the gas-phase reaction CoCp(CO) + Si(OH)2(OSiH3)2 → CoH(OSi(OH)(OSiH3)2)Cp(CO) (second reactant: a molecular model of a geminal silanol; surface modeled: silica) was studied in ωB97X-D3(BJ), where its activation entropy ΔS‡ at 298 K and 1 bar for the singlet pathway from isolated reactants equals -217.4 J/(mol K) and its change in zero-point energy on going from the free reactants to the singlet transition state equals -2.7 kJ mol⁻¹.